Calculated properties

compound; symmetry; system; measured; functional; remark; calculated band-gap energy [eV]
Ga5NPAs3; #8; 2 GPa; -; HSE06; -; 0.78
MnZnSi; #129; -; -; PBEsol; not the ground state; 0.00
PdSe; R-3m; on the lattice of PtSe; PdSe (B34, P42/m): band gap 0.2 eV (polycrystal, thermal gap, n-type); PBEsol+DMFT; -; 0.00
Ru4TiGe3; #139; -; -; HISS; -; 0.00
Zn3Hg3SSe5; #156; in the unit cell of Hg3Cd3SSe5; -; HSEsol; -; 0.32
Heusler-type Mn3Si; -; -; band gap 0 eV (metallic, no gap); r²SCAN+SOC; -; 0.00
ZrCs2ClBr5; #107; -; -; TPSSh; -; 3.75
ScAgNiGa; P-3m1; -; -; TM; -; 0.00
C2N2S; #61; +3% equibiaxial strain in (100), other strain components zero; -; LDA; -; 3.64
BiAuRb2; #63; -; -; HSE06; -; 1.49
K2LiAgBr2Cl2; Pmm2; -; -; CAM-B3LYP; -; 6.62
TaNaO2; #160; -; -; PBEsol; -; 1.41
Ir2SrSi2; #139; under uniaxial strain of -3% in the [100] direction; -; HSEsol; -; 0.00
Zn4NiPt5; #123; -; -; PBEsol+DMFT; -; 0.00
Ga3PAs2; #71; in the unit cell of In3PAs2; -; HSE06; -; 0.00
CoCuAl; I4mm; +1.5% uniaxial strain along [100]; -; r2SCAN; -; 0.00
Ge3Si2C; #156; 6 GPa; -; HSE06; -; 0.00
Sn4CdZnSr4O2S12; #81; in the unit cell of Sr4ZnCdGe4O2S12; -; r2SCAN; -; 2.56
Zn2CdSTe2; #21; (001) biaxial strain, ε = -2%; -; HSE06; -; 0.63
KAgO2; Pmmm; -; -; HSE06; -; 2.34
AsSe; #216; 4.5 GPa; AsSe (amorphous) at ambient pressure: optical gap 1.55 eV (298 K, photon energy where absorption coefficient is about 8 cm-1, optical transmission); HSE06+D3(BJ); -; 0.00
PdBaSiGe2; #107; (001) biaxial strain, ε = +0.75%; -; LDA; -; 0.00
SiCl4; #217; -; -; r²SCAN+D3(BJ); -; 6.31
InAl5As5Sb; Cm; +1.6% uniaxial strain along [010]; -; WC; -; 0.95
C28H14O6; #14; -; -; HSE06+D3(BJ); -; 1.15
Ni2Ru2Co; #107; -; -; HSE12; -; 0.00
Ta2O5; Cmmm; +1.8% shear strain between [001] and [100]; unstrained Ta2O5 (phase not stated): band gap 3.9 eV; DSH; -; 4.68
Rb2GeBr4; #139; -; -; LDA; -; 1.07
Cr3TaS8; #166; 120-degree spin ordering; -; HSE06; -; 0.00
CO2; P42/mnm; at 1.5 GPa; -; HSE06+D3; -; 8.40
Cs3PSeS2; #8; Cm-ordered, unlike-pair fraction 33%; -; HSE06; -; 3.08
TiW5Al2; P-4m2; -; -; HSE06; -; 0.00